With GGA-PBEsol, we obtain for MgCd2Se3 [#12] an enthalpy of formation of -0.72 eV/atom.
With GAM, we obtain for CaLa4Se5 [#87] a near-Fermi-level density of states (DOS, window half-width ≈ 0.4 eV) of 1.175 states/eV per atom.
With GGA-PBEsol, we obtain for Fe substituting for Mg in MgSc3S [Pm-3m] (1 in 8) a unit cell dimension a of 4.794 Å, an average bond length at the dopant site (12 nearest neighbors) of 3.178 Å and a ΔV_atom/V_atom of -2.014 %.
With TM, we obtain for neutral interstitial O in CaPd4Au8 [#12] (26 atoms per supercell) (remark: doubtful) a near-Fermi-level density of states (DOS, window half-width ≈ 0.4 eV) of 0.396 states/eV per atom.
With BEEF-vdW, we obtain for the (311) surface of L12 Ni3Ge [Pm-3m] (4.3 Å film) a work function Φ of 4.90 eV.
With BEEF-vdW, we obtain for Y6Ga6Se2S [C2/m] (remark: doubtful: it includes the strain energy of another functional's geometry) an enthalpy of formation of -1.16 eV/atom.
With GGA-PBEsol, we obtain for Mg2HgZn2Te5 [#44] a bulk modulus B0 of 42 GPa.
With SCAN, we obtain for O substituting for B in AlB2-type YB2 [P6/mmm] (1 in 16) (remark: doubtful: it includes the strain energy of another functional's geometry) a substitution energy of -2.38 eV.
Calculations on a (111) slab of EuPd3 [#221] (7.1 Å slab) with HSE (remark: doubtful: it includes the strain energy of another functional's geometry) yield a surface energy per unit area of 0.97 J/m^2.
Calculations on a N atom occupying a C lattice site (site 3 of 6) in Sn3Si5C6Ge2 [#160] (doped with 16.7% nitrogen) with v2-sregTM yield a near-Fermi-level density of states (DOS, window half-width ≈ 0.4 eV) of 0.212 states/eV per atom.
Calculations on a neutral Ca monovacancy (16-fold site) in Ca3Pt7Cu2 [#12] (36 atoms per supercell) with GGA-PBEsol yield a near-Fermi-level density of states (DOS, window half-width ≈ 0.4 eV) of 0.531 states/eV per atom.
Calculations on Zr3Fe2Rh [#123] with r²SCAN yield a V/N of 16.8 A^3/atom.